{"formula": "BaSrNbTiO₆", "sg": "Pmmm", "xc": "r2SCAN", "formation energy [eV/atom]": -3.33}
{"formula": "W₂Ta₂Se₇Te", "sg": "P3m1", "xc": "vdW-DF-C09", "remark": "doubtful: it includes the strain energy of another functional's geometry", "formation energy [eV/atom]": -0.58}
{"formula": "Fe2CoPt2Ru3", "sg": "Pmm2", "xc": "PBE", "remark": "doubtful: it includes the strain energy of another functional's geometry", "formation energy [eV/atom]": 0.07}
{"formula": "LaFeO2S", "sg": "P4/mmm", "xc": "WC", "remark": "doubtful: it includes the strain energy of another functional's geometry", "formation energy [eV/atom]": -1.87}
{"formula": "SrAl₂HfO₆", "sg": "R32", "xc": "revPBE", "remark": "doubtful: it includes the strain energy of another functional's geometry", "formation energy [eV/atom]": -2.75}
{"formula": "Ni₂Cu₃Al₃", "sg": "P-6m2", "xc": "PBE", "formation energy [eV/atom]": -0.28}
{"formula": "ordered Sc₀.₅In₀.₅N", "sg": "R-3m", "xc": "PW91", "formation energy [eV/atom]": -1.01}
{"formula": "Na2PdBr3Cl", "sg": "Amm2", "xc": "r2SCAN", "formation energy [eV/atom]": -1.32}
{"formula": "SbTiO₃", "sg": "R3m", "xc": "LAK", "remark": "doubtful: it includes the strain energy of another functional's geometry", "formation energy [eV/atom]": -2.29}
{"formula": "TiPtSSe3", "sg": "P3m1", "xc": "PET-MAD-S 1.6 (machine-learned potential)", "remark": "doubtful: it includes the strain energy of another functional's geometry", "formation energy [eV/atom]": -0.92}
{"formula": "Pb4S3Te", "sg": "R-3m", "xc": "PET-OMAD-S (machine-learned potential)", "formation energy [eV/atom]": -0.49}
{"formula": "VO₂", "sg": "Pnma", "measured": "V2O4 (lenoblite): formation enthalpy -1435 kJ/mol, or -2.479 eV/atom (298 K)", "xc": "PBE", "formation energy [eV/atom]": -2.40}
{"formula": "Ca₂MnGaF₉", "sg": "P2₁", "xc": "PBE+U", "formation energy [eV/atom]": -3.50}
{"formula": "LiNa2SbI6", "sg": "P4/m", "xc": "MS2", "remark": "doubtful: it includes the strain energy of another functional's geometry", "formation energy [eV/atom]": -0.92}
{"formula": "Y₂SbBi", "sg": "R-3m", "xc": "PET-OMat-S (machine-learned potential)", "formation energy [eV/atom]": -1.02}
{"formula": "Pb2HfTaO6", "sg": "P4/mmm", "xc": "r2SCAN", "remark": "doubtful: it includes the strain energy of another functional's geometry", "formation energy [eV/atom]": -2.55}
{"formula": "BaHgO2", "sg": "R-3m", "xc": "MACE-MPA-0 (machine-learned potential)", "formation energy [eV/atom]": -1.74}
{"formula": "PbCdS₂", "sg": "P-6m2", "xc": "LDA", "remark": "doubtful: it includes the strain energy of another functional's geometry", "formation energy [eV/atom]": -0.34}
{"formula": "Re4S5Se3", "sg": "P3m1", "xc": "PET-MAD-S 1.6 (machine-learned potential)", "remark": "doubtful: it includes the strain energy of another functional's geometry", "formation energy [eV/atom]": -0.24}
{"formula": "half-Heusler ZrCoSb", "sg": "F-43m", "xc": "LDA", "formation energy [eV/atom]": -0.82}
{"formula": "In₈SeS₄Te₃", "sg": "Cmm2", "xc": "PET-OMat-S (machine-learned potential)", "formation energy [eV/atom]": -0.38}
{"formula": "CsRbIn2Cl6", "sg": "F-43m", "xc": "r2SCAN", "formation energy [eV/atom]": -1.68}
{"formula": "In₃TeSeS", "sg": "Cm", "xc": "TPSS", "remark": "doubtful: it includes the strain energy of another functional's geometry", "formation energy [eV/atom]": -0.42}
{"formula": "TiTaC₂", "sg": "P6₃mc", "xc": "PBEsol", "formation energy [eV/atom]": -0.24}